Simulation summary

r2SCAN + SOC + Boltzmann transport with a constant relaxation time gives BaPtIn2 (Cmcm) (r2SCAN structure, axes a < c < b) (remark: the same calculation in r2SCAN missed its lab check on Hall coefficients for a constant mean free path; the mean Hall coefficient's sign depends on the scattering that is assumed) an ordinary weak-field Hall coefficient at 295 K (negative if electron-like) (field along a) of -2.27 ×10⁻¹⁰ m³/C, an ordinary weak-field Hall coefficient at 295 K (negative if electron-like) (field along b) of 6.18 ×10⁻¹⁰ m³/C, an ordinary weak-field Hall coefficient at 295 K (negative if electron-like) (field along c) of 1.75 ×10⁻¹⁰ m³/C and an ordinary weak-field Hall coefficient at 295 K (negative if electron-like) (averaged over directions) of 1.89 ×10⁻¹⁰ m³/C.

PBEsol + Boltzmann transport with a constant mean free path gives Pt5SnP (P4/mmm) (r2SCAN structure) (remark: the same calculation in r2SCAN missed its lab check; the lattice has imaginary phonons at 295 K in one or more functionals; a component's sign depends on the scattering that is assumed) an ordinary weak-field Hall coefficient at 295 K (negative if electron-like) (field along a) of -1.88 ×10⁻¹⁰ m³/C, an ordinary weak-field Hall coefficient at 295 K (negative if electron-like) (field along c) of -4.27 ×10⁻¹⁰ m³/C and an ordinary weak-field Hall coefficient at 295 K (negative if electron-like) (averaged over directions) of -2.67 ×10⁻¹⁰ m³/C.

r2SCAN + Boltzmann transport with a constant relaxation time predicts that Pd2Zn (Pnma, orthorhombic) (at the r2SCAN equilibrium geometry, lattice constants ordered b < a < c) (remark: this method missed its lab check on Hall coefficients for a constant mean free path) has an ordinary weak-field Hall coefficient at 295 K (negative if electron-like) (field along a) of -3.26 ×10⁻¹⁰ m³/C, an ordinary weak-field Hall coefficient at 295 K (negative if electron-like) (field along b) of -1.73 ×10⁻¹⁰ m³/C, an ordinary weak-field Hall coefficient at 295 K (negative if electron-like) (field along c) of 0.386 ×10⁻¹⁰ m³/C and an ordinary weak-field Hall coefficient at 295 K (negative if electron-like) (averaged over directions) of -1.53 ×10⁻¹⁰ m³/C.

LAK + Boltzmann transport with a constant mean free path gives Y2Au2Sn (P42/mnm) (r2SCAN structure) (remark: the same calculation in r2SCAN missed its lab check; so anisotropic that a polycrystal's value can lie far from the mean) an ordinary weak-field Hall coefficient at 295 K (negative if electron-like) (field along a) of -6.45 ×10⁻¹⁰ m³/C, an ordinary weak-field Hall coefficient at 295 K (negative if electron-like) (field along c) of 4.97 ×10⁻¹⁰ m³/C and an ordinary weak-field Hall coefficient at 295 K (negative if electron-like) (averaged over directions) of -2.64 ×10⁻¹⁰ m³/C.